DFT results

hybrid DFT (HSE06) gives substitutional vanadium on the tantalum site in TaO₂F [Ima2] (1 of 8 replaced) (remark: doubtful: it includes the strain energy of another functional's geometry) a ΔE_sub of 2.62 eV.